First-principles data

compound & symmetry & case & method & result \\
\hline
PtPdNi2Ge4 & No. 6 & +0.75% biaxial strain in the (001) plane & PBEsol & average DOS within approximately ±0.2 eV of the Fermi level 0.301 states/eV per atom; ΔE vs. the undeformed cell 0.997 meV per atom; average in-plane stress (tensile positive) 1.514 GPa \\
AlB2-type NbB2 & - & +2% uniaxial strain along [0001] & r2SCAN & average DOS within approximately ±0.2 eV of the Fermi level 0.345 states/eV per atom; mean magnitude of the group velocity on the Fermi surface 8.449 10⁵ m/s; ΔE vs. the undeformed cell 4.036 meV per atom; uniaxial stress σ (positive in tension) 6.570 GPa \\